When Lu$_{2}$ScAlO$_{6}$ in R-3 is calculated with SevenNet-l3i5 (machine-learned potential), the volume is 11.5 Å³ per atom.
When In$_{4}$AlSb$_{2}$As$_{3}$ in C2 is calculated with DFT-PBEsol, the density is 5.373 g/cm³, the mean distance to the nearest neighbour is 2.595 Å, the lattice constant a is 13.78 Å, the lattice constant b is 6.195 Å, the lattice constant c is 9.741 Å and the β of the conventional cell is 134.8 °.
When CaYScTe2Se2 in P2/m is calculated with DFT-PBEsol, the formation energy is -1.62 eV per atom.
When Sn$_{3}$S$_{4}$Se$_{2}$ in P3m1 is calculated with revPBE, the electron effective mass is 0.37 electron masses.
When Sr2HfRuO6 in P4/mmm, No. 123 (under 2 GPa pressure) is calculated with DFT-PBE (remark: doubtful), the magnetic moment is 0.15 μB per atom.
We ran PBEsol+D3 on BiSbTe$_{3}$ in P2/m (remark: doubtful: the gap is so narrow that the bands may be crossed or inverted) and found that its calculated band gap is 0.02 eV.
When Cr$_{2}$AlAs in P2$_{1}$ (+3% (100) biaxial strain, out-of-plane dimension fixed) is calculated with DFT-PBEsol (remark: doubtful), the magnetic moment is 0.27 μB per atom.
When a sheet of HfSnSe$_{2}$Te$_{2}$ is calculated with DFT-PBEsol (remark: doubtful), the work function is 5.33 eV.
When baddeleyite (ZrO$_{2}$) is calculated with DFT (LDA) (remark: doubtful), the hole mass (harmonic mean over directions) is 3.053 m_e.
When Zr2SSeTe2 in P3m1 (uniaxial [1-100] strain of +2%, laterally clamped) is calculated with PBE+D3(BJ) (remark: doubtful), the density of states within about 0.2 eV of the Fermi level is 0.183 states/eV per atom.
When DyFeCo$_{4}$ in P-6m2 (+1% isotropic strain within the (0001) plane) is calculated with DFT-PBEsol, the density of states within about 0.2 eV of the Fermi level is 2.105 states/eV per atom, the spin polarisation near the Fermi level is -80.24 %, the largest spin moment on one atom is 4.587 μB, the energy relative to the unstrained cell is 2.113 meV/atom and the mean in-plane stress, positive in tension is 2.165 GPa.
When Pb4C3Ge in Amm2 (-3% biaxial strain in the (010) plane) is calculated with rev-vdW-DF2, the calculated band gap is 0.00 eV.
We ran optB88-vdW on 3R-NbSe$_{2}$ in R3m (-4.5% isotropic strain within the (0001) plane) and found that its density of states within about 0.2 eV of the Fermi level is 0.890 states/eV per atom, its mean Fermi velocity is 2.487 10⁵ m/s, its energy relative to the unstrained cell is 54.61 meV/atom and its mean in-plane stress, positive in tension is -9.020 GPa.
We ran MACE-MPA-0 (machine-learned potential) on WAl$_{2}$B$_{2}$ in Imm2 (remark: without LO-TO splitting) and found that its highest zone-center phonon is 707 cm⁻¹.
When Na$_{2}$TaNbO$_{6}$ in R3 (+2.25% shear deformation between [1-100] and [0001]) is calculated with MACE-MPA-0+D3(BJ) (machine-learned potential), the energy relative to the unstrained cell is 0.603 meV/atom and the shear stress is 0.654 GPa.
When RuCoPtNi in Pmmm is calculated with PET-OMat-S (machine-learned potential) (remark: not the ground state), the bulk modulus is 209 GPa.